First-principles data

Compound, Space group, Functional, CBM spin splitting (HSE06) [meV], HSE06 band-gap energy (SOC included) [eV], HSE06 spin splitting at the valence band maximum [meV], HSE06 valence-band split-off energy [eV], Coefficient of the k-linear term in the valence-band-edge spin splitting calculated with HSE06 [eV Å], CBM k-linear spin-splitting strength (HSE06+SOC) [eV Å], measured
CsCl-type caesium fluoride, "Pm-3m, no. 221", HSE06 with spin-orbit coupling, 0.000, 7.93, 0.000, 0.229, 0.00, 0.00, "CsF (rocksalt, Fm-3m): band gap = 9.9 eV"